Simulation summary

## Co₃Ni₁₂Cu (No. 123)
r2SCAN results
shortest Co–Ni distance: 2.43 Å
shortest Ni–Cu distance: 2.46 Å
Ni–Ni nearest-neighbor distance: 2.46 Å

## NbAuZnGa (No. 47)
r2SCAN results
shortest Au–Zn distance: 2.75 Å
shortest Nb–Ga distance: 2.75 Å

## Na₃CoGa₃O₈ (No. 166)
r2SCAN+U results
shortest Co–O distance: 1.90 Å
shortest Ga–O distance: 1.99 Å
shortest Na–O distance: 2.36 Å

## KNaAsSe₃ (No. 63)
r2SCAN+rVV10 results
shortest As–Se distance: 2.32 Å
shortest Na–Se distance: 2.88 Å
shortest K–Se distance: 3.36 Å

## KTi4Cl11 (P1)
r2SCAN+U results
shortest Ti–Cl distance: 2.39 Å
shortest K–Cl distance: 3.36 Å

## Ba₂RhAs (No. 38)
r2SCAN+rVV10 results
shortest Rh–As distance: 2.51 Å
shortest Ba–Rh distance: 3.10 Å
shortest Ba–As distance: 3.15 Å

## tetragonal NiZn
r2SCAN results
shortest Ni–Zn distance: 2.47 Å

## MnSb₂O₆Te (No. 15)
r2SCAN+U results
shortest O–Te distance: 1.89 Å
shortest Sb–O distance: 2.01 Å
shortest Mn–O distance: 2.05 Å

## Rb2NaLuI6 (Fm-3m)
r2SCAN+rVV10 results
shortest Lu–I distance: 2.94 Å
shortest Na–I distance: 3.05 Å
shortest Rb–I distance: 4.23 Å

## K₂CeU₂Se₆ (No. 12)
r2SCAN+rVV10 results
shortest U–Se distance: 2.89 Å
shortest Ce–Se distance: 2.97 Å
shortest K–Se distance: 3.31 Å

## BaSrGaGeN (No. 11)
r2SCAN+rVV10 results
shortest Ga–N distance: 1.88 Å
shortest Ga–Ge distance: 2.47 Å
shortest Ba–N distance: 2.64 Å
shortest Sr–N distance: 2.72 Å

## Sr₂ZnBi₂ (No. 57)
r2SCAN+rVV10 results
shortest Zn–Bi distance: 2.68 Å
shortest Sr–Bi distance: 3.41 Å